{"compound": "α-quartz SiO2(10-10) with 7.6 vicinal silanols per nm²", "system": "etch step (*O)3Si(OH) + H2O(g) → (*O)2Si(OH)2 + *OH (H2O breaking the Si-O back bond, with a neighbouring group of the surface as the proton's relay), 1.31 nm² cell", "method": "HSE06-D3(BJ)//r²SCAN+rVV10", "remark": "r2SCAN+rVV10 missed its lab check on barriers", "E(TS) − E(adsorbed reactants) [eV]": 2.66, "transition-state energy relative to the separated reactants [eV]": 2.03, "backward activation energy E_a,b [eV]": 0.57}
{"compound": "zircon-type HfSiO₄", "system": "point defect Ge_Hf, net spin 1 μB at charge -1 and 0 μB at charge -2", "method": "HSE06 hybrid DFT", "remark": "one charge is never the lowest (negative U); such barriers missed their lab check, and real ones can be far lower", "classical barrier for electron capture at charge state -1 (configuration-coordinate diagram) [eV]": 0.57, "activation barrier for capture of an electron at charge -1, Marcus model [eV]": 0.71, "classical activation energy for hole capture at charge -2, from the CC diagram [eV]": 2.28, "ΔE_b for h⁺ capture (Marcus), initial charge state -2 [eV]": 1.10}
{"compound": "amorphous Ga2O3", "system": "reaction Ga-O + H2S → Ga-SH + H-O of one molecule with one Ga-O bond, at one 2.01 Å bond picked as typical, with the attacked Ga bonded to 6 O, and the leaving O to 3 Ga at angles of 107° and 131° to the bond", "method": "PBE0-D3(BJ) on r²SCAN+rVV10 geometries", "remark": "a learned potential made the glass", "calculated Γ-point band gap of the cell before the molecule is introduced [eV]": 4.38, "calculated supercell band gap at Γ with the unreacted molecule nearby [eV]": 4.29, "calculated electronic gap of the cell at k = 0 in the transition state (TS) [eV]": 4.19, "calculated zone-center band gap of the reacted supercell [eV]": 4.52}
{"compound": "4H-SiC", "system": "point defect Ca_Si, 4H polytype, charge 0, spin 1, on the quasi-cubic site of Si, about Cs symmetry, nucleus: Si with 4 C at 1.86 to 1.91 Å, 1.86 Å from the atom with the most spin, mean of 4 alike", "method": "HSE06 hybrid DFT", "Voronoi spin population of the atom [electrons]": 0.003, "N_s↑ − N_s↓ in the atom's PAW sphere [electrons]": -0.003, "integrated p spin density inside the atomic PAW sphere [electrons]": -0.009, "d contribution to the site's PAW-sphere spin magnetisation [electrons]": 0.010}
{"compound": "α-Al₂O₃", "system": "Zr_Al-Y_Al associate, charge 0, spin 1/2, about C3 symmetry, nucleus: O with 3 Al at 1.83 to 1.98 Å and 1 Zr at 2.05 Å, 2.05 Å from the atom with the most spin, mean of 3 alike", "method": "HSE06 hybrid DFT", "¹⁷O principal hyperfine coupling constant (smallest in magnitude) [MHz]": 2.18, "¹⁷O A-tensor eigenvalue of intermediate magnitude [MHz]": 2.51, "largest-magnitude principal value of the ¹⁷O hyperfine tensor [MHz]": -5.88, "A_iso^core(¹⁷O) [MHz]": 1.22}
{"compound": "InAlP2 (P-4m2) with Si on 6.25% of the Al sites (6.8×10²⁰ cm⁻³)", "system": "ordered alloy, periodic array of neutral dopants, at the undoped r2SCAN lattice, no spin-orbit coupling", "method": "r2SCAN meta-GGA", "remark": "the same calculation in HSE06 missed its lab check; the sampled k-points may miss some valleys", "optical mass m_opt with the donors replaced by host atoms and jellium at the same free-electron count [m0]": 0.427, "unscreened Drude plasma energy with the dopants replaced by jellium at the same free-electron density [eV]": 1.48}
{"compound": "C₂H₄/bixbyite-Y₂O₃(111) (clean surface)", "system": "coverage 0.52 per nm², intact", "method": "RPBE-D3//r²SCAN+rVV10", "adsorption energy, negative when adsorption is favourable [eV]": -0.55}
{"compound": "Cl-terminated Si₀.₅Ge₀.₅(100)-(2×1) (one Cl per dimer atom)", "system": "one impact of a neutral 25 eV H atom, incident along the normal, aimed at a point 0.1 Å from the highest Si atom, on a line that passes 0.64 Å from Cl 1.9 Å above the top and 0.10 Å from Si at the top, slab at 0 K", "method": "r²SCAN molecular dynamics", "remark": "not checked against measurements; one trajectory, not a mean", "number of target bonds broken and not re-formed": 0.00}
{"compound": "luzonite-type Ga₃AlAs₄", "system": "point defect Li_Ga, an ordered alloy", "method": "r2SCAN meta-GGA", "distance between Li and its nearest neighbor As in the 0 charge state [Å]": 2.45, "distance of the Li atom from the lattice site, charge 0 [Å]": 0.02, "distance between Li and its nearest neighbor As in the -1 charge state [Å]": 2.42, "distance of the Li atom from the lattice site, charge -1 [Å]": 0.01, "distance between Li and its nearest neighbor As in the -2 charge state [Å]": 2.43, "distance of the Li atom from the lattice site, charge -2 [Å]": 0.01}
{"compound": "Al", "space_group": "Fm-3m", "system": "randomly placed S atoms on Al sites, 12.0 per 100 lattice sites", "method": "DFT (PBEsol)", "remark": "the lattice partly rebuilt itself on relaxing; a cell changed shape, which a film might not allow", "root mean square deviation (RMSD) of atomic positions from the lattice sites [Å]": 0.52, "ε_max, largest principal strain against the volume-matched perfect crystal, in any cell, ±2 pp [%]": 4.1}
{"compound": "the reaction SiH3CH3* → CH3* + SiH3* on Ni/Si-terminated NiSi(111) precovered with 1.9 Me-amd per nm²", "system": "1.54 nm² cell, Me-amd: N,N'-dimethylacetamidinate", "method": "optB88-vdW//rev-vdW-DF2", "remark": "the same calculation in rev-vdW-DF2 missed its lab check on clean surfaces' barriers; the barrier may be too high, as the path starts above the reactants' lowest state; the layer rearranges into a higher form than its reference, and a lower one may exist; the search may have missed a lower arrangement of the layer; the clean surface was searched harder than the layer; only an estimate, as no saddle converged; the clean surface's cell may differ in width; it binds differently on the clean surface", "TS energy shift, covered minus clean surface, gas-referenced [eV]": 0.45}
{"compound": "N on O's site near the interface of amorphous HfO2 on amorphous InGa3Zn2O8", "system": "0.6 Å into the amorphous InGa3Zn2O8 from interface 1, at a site bonded to 1 Ga + 1 Hf + 1 Zn", "method": "HSE06 hybrid DFT", "remark": "one site in one model", "spin-only total magnetic moment of the supercell, charge state +4 [Bohr magnetons]": 1, "shortest bond length of the N atom, to O, charge state +4 [Å]": 1.323, "net atomic charge on the N atom from IAO population analysis, charge state +4 [e]": 0.01, "Hirshfeld spin moment of the N atom carrying the most spin, charge state +4 [Bohr magnetons]": 0.55}